Calculated properties

alpha-quartz SiO2 (P3221), Mg on Si's site next to P on Si's site, net spin 1 μB at charge 0 and 0 μB at charge -1 / HISS (remark: such values missed their lab check) / emission linewidth at 0 K for electron capture by the 0 charge state 0.72 eV
amorphous form of In2O3, In atom (neighbours O at 2.07, 2.09, 2.17, 2.18 and 2.30 Å; nearest metal In at 3.14 Å; 5.12 Å from the defect) at an O vacancy with one H 3.3 Å away (charge 0; as H on metal; the missing O was bonded to 3 In; the metals nearest to the vacant site are In at 1.6 Å, In at 2.1 Å, In at 2.4 Å, In at 3.1 Å and In at 3.8 Å) / LAK on r²SCAN geometries (remark: a learned potential made the glass; this form is never the stable one in HSE06) / site-projected s spin magnetisation (PAW sphere) 0.004 electrons / p-orbital spin population in the atom's PAW sphere 0.002 electrons / atomic d spin population ρ_d within the PAW radius 0.001 electrons